compound & space group & system & functional & remark & resistivity from phonons at 300 K (in the basal plane) [μΩ cm] & resistivity from phonons at 300 K (along c) [μΩ cm] & electron-phonon coupling constant λ & electrons' mean free path at 300 K [nm] & measured \\
\hline
Mo$_3$C$_2$ & R$\bar{3}$c, No. 167 & - & r2SCAN & doubtful & 97.23 & 102.9 & 2.053 & 0.998 & Mo3C2 (phase not stated): resistivity 49 μΩ cm (298 K) \\
W$_3$MoAl$_2$C$_2$ & P3m1, No. 156 & - & r2SCAN & - & 22.21 & 54.70 & 0.561 & 4.475 & - \\
CaCuGeSi$_2$ & I4mm, No. 107 & on the lattice of CaPtGeSi2 & PBEsol & - & 14.39 & 67.52 & 0.482 & 9.740 & - \\
CaCu$_3$Si & I4mm, No. 107 & on the lattice of CaPt3Si & r2SCAN & - & 27.84 & 24.16 & 0.693 & 4.635 & - \\